[PET-MAD-S 1.6+D3(BJ) (machine-learned potential)] AlBNP (P-6m2), +3% [1-100]/[11-20] shear strain: softest optical mode frequency at q = 0 (negative if unstable) = 47.33 cm-1
[PET-OMat-S (machine-learned potential)] TaTiCo6 (P4/mmm): softest optical mode frequency at q = 0 (negative if unstable) = 138.9 cm-1